Q: What does RPBE ΔSCF on r2SCAN+rVV10 geometries give for a surface Cu atom (bonded to 9 Cu, and to Ru of the adsorbate; 0.2 Å below the adsorbate-free surface's top heavy atom) beside the adsorbed product of the step RuCp2 → Ru(C5H5)* + C5H5* on bare Cu(111) (coverage 1.14 per nm²) (remark: its lab check passed, but had no case like this; the product may have lower forms)?
A: The core-level Cu 2p3/2 binding energy (from the Fermi level, calibrated to one measured line) is 932.88 eV and the core-level Cu 2p3/2 binding-energy shift (relative to the substrate's own line) is 0.07 eV.